Computed values

According to ωB97X-D3(BJ), the proton-transfer transition state of the gas-phase ligand exchange MoBr4 + (CH3)2NNH2 → Mo(CH3N(CH3)NH)Br3 + HBr (triplet path) has a breaking Mo–Br bond length of 2.84 angstrom, a Mayer bond order of the breaking Mo–Br bond of 0.44, a breaking H–N bond length of 1.72 angstrom, a Mayer bond order of the breaking H–N bond of 0.07, a Mo-N distance (forming bond) of 2.03 angstrom and a Mayer bond order of the forming Mo-N bond of 1.30.
At the DFT-HSE06 level, the W_Hf–Al_Hf center in ordered Hf0.5Zr0.5O2 (Pc) (polar orthorhombic phase, Hf and Zr in alternate (001) planes, charge -2, spin 3/2, about C1 symmetry, nucleus: W with 6 O at 2.07 to 2.17 Å, part of the defect and with the most spin) (remark: transition-metal guests' couplings missed their lab check; much of the isotropic part may be the PAW potential's error; the PAW potential made test molecules' isotropic parts too large; the orbital term is left out, and may be large; the isotropic part lacks core polarization; in a test radical the isotropic part was over 25% off the all-electron value) shows an isotropic hyperfine parameter a for ¹⁸³W of -142 MHz.
At the r²SCAN ΔSCF on HSE06 geometries level, an N atom (bonded to 3 Si at 1.72 to 1.78 Å; 4.2 Å from the defect's centre; 0.3 Å into the amorphous Si3N4 from the interface) at a Si vacancy (charge -1; spin moment 1 μB; 3.8 Å into the Si from the interface) in a stack of Si3N4/Si(001) (remark: atoms' shifts narrowly missed their lab check; one small model of the interface; the mean of any spin-split line; atoms move off their sites) shows a N 1s chemical shift from the average binding energy in the bulk-like region of the amorphous Si3N4 in the absence of the defect of -0.84 eV.
At the ωB97X-D3(BJ) level, the transition state of the gas-phase reaction Hf(CH3O)(MeCp)2(CH3) + HOSiH2OSiH2OH → Hf(OSiH2OSiH2OH)(MeCp)2(CH3) + CH3OH (singlet path; path: proton relay through the neighboring OH; second reactant: a molecular model of a pair of neighbouring silanols; surface modeled: silica) shows a breaking Hf–O bond length of 2.27 angstrom, a Mayer bond order of the breaking Hf–O bond of 0.43, a H-O distance (shorter breaking bond) of 1.01 Å, a H-O Mayer bond order (shorter breaking bond) of 0.76, a H-O distance (longer breaking bond) of 1.20 Å and a H-O Mayer bond order (longer breaking bond) of 0.51.
According to DFT-r2SCAN, an O atom (bonded to 2 In, 1 Ga and 1 Zn; 2.55 Å from the defect) at interstitial H (charge -1; as H on metal; nearest metals Zn at 1.9 Å, Ga at 2.0 Å, In at 2.1 Å, In at 3.1 Å and In at 3.1 Å) in amorphous multicomponent oxide with In, Ga and Zn cations in a mole ratio of 10:1:1 (remark: such values missed their lab check; a learned potential made the glass; usually not the lowest form at this charge) has a ¹⁷O C_Q of 3.55 MHz and a η_Q of 0.29.
At the DFT-PBEsol level, chlorine at the coincidence interface joining Ru(0001) to β-Si3N4(0001) (one solute atom per 1.58 nm², matched at 25:3 surface cells, rotated by 30°, Si3N4 strained by 2.6% and 2.6%) (remark: the same calculation in r2SCAN missed its lab check; an idealized interface, with no sites tried inside the Si3N4; the fracture surfaces are metastable) shows a Δ(2γ_int) per solute atom in the Rice-Wang model, solute on the Ru fracture surface (negative = embrittling) of -2.73 eV.
According to TASK, N_i near the a-Al2O3/a-InGaZn4O7 interface (1.7 Å into the amorphous InGaZn4O7 from interface 1, bonded to 1 Al + 2 O at charge +3, bonded to 1 O + 3 Zn at charge -1) (remark: one site in one model; not converged with the cell's size; its depth differs with its charge; the same calculation in HSE06 missed its lab check) has a Hubbard U of the defect level, U_eff, with q = +2 as the middle charge state of 1.42 eV and a Hubbard U of the defect level, U_eff, with q = +1 as the middle charge state of -0.86 eV.
At the DFT-r2SCAN level, Ti migration by the interstitial mechanism in ZrSi2 (Cmcm) (axes c < a < b) shows a titanium Bader net charge in the minimum-energy state of 0.90 e, a magnetic moment of Ti in the lowest-energy state of 0 μB, a ΔV_rel (ground state) of 24.0 Å^3, a shortest Ti-Si distance in the lowest-energy state of 2.33 angstrom and a shortest Ti-Zr distance in the lowest-energy state of 2.85 angstrom.